First-principles data

Task: estimate the harmonic transition-state theory on rev-vdW-DF2 result for the reaction Ru(C2H5)Cp(CO)2* → Ru(C2H4)Cp(CO)2* + H* on Ru(0001) precovered with 10.1 O per nm² (1.59 nm² cell) (remark: this method missed its lab check on clean surfaces' barriers; may be too fast, as any rise to the separated fragments isn't counted).
Answer: base-10 logarithm of the forward reaction rate constant in s⁻¹ at 200 °C 6.9, base-10 logarithm of the forward reaction rate constant in s⁻¹ at 300 °C 8.3 and base-10 logarithm of the forward reaction rate constant in s⁻¹ at 400 °C 9.3

Task: estimate the harmonic transition-state theory on RPBE//rev-vdW-DF2 result for the reaction NH* + O* → OH* + N* on Al/Ru-terminated RuAl(110).
Answer: log10 k_fwd (s⁻¹ per site, unit coverages) at 200 °C 0.2, log10 k_fwd (s⁻¹ per site, unit coverages) at 300 °C 2.5, log10 k_fwd (s⁻¹ per site, unit coverages) at 400 °C 4.2 and log10 of the reverse rate constant in s⁻¹ at 300 °C, per site at unit coverages 4.7

Task: estimate the harmonic transition-state theory on optB88-vdW//rev-vdW-DF2 result for the reaction Ir(acac)(CO)* → Ir(CO)* + acac* on Ir(100) (acac: acetylacetonate) (remark: the same calculation in rev-vdW-DF2 missed its lab check on barriers; the saddle is mainly another motion than the bond's breaking).
Answer: base-10 logarithm of the forward reaction rate constant in s⁻¹ at 200 °C 7.1, base-10 logarithm of the forward reaction rate constant in s⁻¹ at 300 °C 8.2, base-10 logarithm of the forward reaction rate constant in s⁻¹ at 400 °C 9.0 and log10 of the reverse rate constant in s⁻¹ at 300 °C, per site at unit coverages 7.5

Task: estimate the harmonic transition-state theory on optB88-vdW//rev-vdW-DF2 result for HCOOH* dissociation into HCO* and OH* on Mo(110) with 4.5 preadsorbed N(CH3)2 per nm² (A = 1.12 nm²) (remark: the same calculation in rev-vdW-DF2 missed its lab check on clean surfaces' barriers; the layer rearranges into a higher form than its reference, and a lower one may exist).
Answer: base-10 logarithm of the forward reaction rate constant in s⁻¹ at 200 °C 7.9, base-10 logarithm of the forward reaction rate constant in s⁻¹ at 300 °C 8.7, base-10 logarithm of the forward reaction rate constant in s⁻¹ at 400 °C 9.3 and log10 of the reverse rate constant in s⁻¹ at 300 °C, per site at unit coverages -2.8

Task: estimate the harmonic transition-state theory on RPBE//rev-vdW-DF2 result for the splitting of adsorbed Rh(acac)(CO)2 into Rh(CH3C(O)CHC(CH2)O)(CO)2* and H* on Rh(211) with a preadsorbed CO density of 7.3 per nm² (1.78 nm² cell, acac: acetylacetonate) (remark: the barrier may be too high, as the path starts above the reactants' lowest state; may be too fast, as any rise to the separated fragments isn't counted; the reactant is unbound in this method, so this means little).
Answer: base-10 logarithm of the forward reaction rate constant in s⁻¹ at 200 °C 3.9, base-10 logarithm of the forward reaction rate constant in s⁻¹ at 300 °C 5.3 and base-10 logarithm of the forward reaction rate constant in s⁻¹ at 400 °C 6.3

Q: What does harmonic transition-state theory on RPBE//rev-vdW-DF2 give for the reaction Al(EtCp)I* → AlI* + (EtCp)* on Al-terminated Ni2Al3(10-11) (remark: no saddle, as the path falls straight to the products)?
A: The base-10 logarithm of the forward reaction rate constant in s⁻¹ at 200 °C is 11.4, the base-10 logarithm of the forward reaction rate constant in s⁻¹ at 300 °C is 11.6, the base-10 logarithm of the forward reaction rate constant in s⁻¹ at 400 °C is 11.8 and the log10 of the reverse rate constant in s⁻¹ at 300 °C, per site at unit coverages is 5.0.

Task: estimate the harmonic transition-state theory on RPBE//rev-vdW-DF2 result for Al(CH3CH(CH2)CH3)2* + CuI* → Al(CH3CH(CH2)CH3)2I* + Cu* over the η2-CuAl(001) surface terminated by Al and Cu (cell axes b < c < a).
Answer: log10 k_fwd (s⁻¹ per site, unit coverages) at 200 °C 5.7, log10 k_fwd (s⁻¹ per site, unit coverages) at 300 °C 7.0, log10 k_fwd (s⁻¹ per site, unit coverages) at 400 °C 7.8 and log10 of the reverse rate constant in s⁻¹ at 300 °C, per site at unit coverages 10.2

Q: What does harmonic transition-state theory on optB88-vdW//rev-vdW-DF2 give for the reaction SiBr3I* → SiBr3* + I* on Si/Ti-terminated C54-TiSi2(131) (axes a < b < c) (remark: the same calculation in rev-vdW-DF2 missed its lab check on barriers; an adsorbate has partly split; it probably has a faster way to split; no saddle, as the path falls straight to the products)?
A: The base-10 logarithm of the forward reaction rate constant in s⁻¹ at 200 °C is 13.0, the base-10 logarithm of the forward reaction rate constant in s⁻¹ at 300 °C is 13.0 and the base-10 logarithm of the forward reaction rate constant in s⁻¹ at 400 °C is 12.9.

Q: What does harmonic transition-state theory on rev-vdW-DF2 give for the reaction Ti(CH3)Cl2* → TiCl2* + CH3* on Si/Ti-terminated Ti5Si3(0001) (remark: this method missed its lab check on barriers; the program warned about an electronic state)?
A: The base-10 logarithm of the forward reaction rate constant in s⁻¹ at 200 °C is 6.2, the base-10 logarithm of the forward reaction rate constant in s⁻¹ at 300 °C is 7.2, the base-10 logarithm of the forward reaction rate constant in s⁻¹ at 400 °C is 8.0 and the log10 of the reverse rate constant in s⁻¹ at 300 °C, per site at unit coverages is 2.5.

Task: estimate the harmonic transition-state theory on optB88-vdW//rev-vdW-DF2 result for cleavage of hydrogen from surface-bound AlH2Cl, with AlHCl and H both staying adsorbed, on NiAl(100) terminated by aluminum (remark: the same calculation in rev-vdW-DF2 missed its lab check on barriers).
Answer: base-10 logarithm of the forward reaction rate constant in s⁻¹ at 200 °C 9.4, base-10 logarithm of the forward reaction rate constant in s⁻¹ at 300 °C 10.1, base-10 logarithm of the forward reaction rate constant in s⁻¹ at 400 °C 10.6, log10 of the reverse rate constant in s⁻¹ at 300 °C, per site at unit coverages 8.1 and log10 of the reactive sticking coefficient at 300 °C 0.0

Task: estimate the harmonic transition-state theory on r2SCAN+rVV10//rev-vdW-DF2 result for the reaction CH3NH2* → CH3* + NH2* on Mo/Si-terminated tetragonal MoSi2(110) (remark: the same calculation in rev-vdW-DF2 missed its lab check on barriers).
Answer: base-10 logarithm of the forward reaction rate constant in s⁻¹ at 200 °C -12.1, base-10 logarithm of the forward reaction rate constant in s⁻¹ at 300 °C -7.7, base-10 logarithm of the forward reaction rate constant in s⁻¹ at 400 °C -4.5, log10 of the reverse rate constant in s⁻¹ at 300 °C, per site at unit coverages -9.3 and log10 of the reactive sticking coefficient at 300 °C -12.5

Task: estimate the harmonic transition-state theory on optB88-vdW//rev-vdW-DF2 result for the reaction Cu(dmap)2* → Cu(CH3N(CH3)CH2CH(CH2)O)(dmap)* + H* on Al-terminated θ-CuAl2(001) precovered with 21.9 Cu per nm² (1.83 nm² cell, dmap: 1-dimethylamino-2-propoxide) (remark: the same calculation in rev-vdW-DF2 missed its lab check on clean surfaces' barriers; the surface itself rearranges; a bond is so stretched that an adsorbate may be little more than its pieces; the layer has a lower arrangement that the search missed; the layer is metastable; may be too fast, as any rise to the separated fragments isn't counted).
Answer: base-10 logarithm of the forward reaction rate constant in s⁻¹ at 200 °C -5.5, base-10 logarithm of the forward reaction rate constant in s⁻¹ at 300 °C -2.3 and base-10 logarithm of the forward reaction rate constant in s⁻¹ at 400 °C -0.1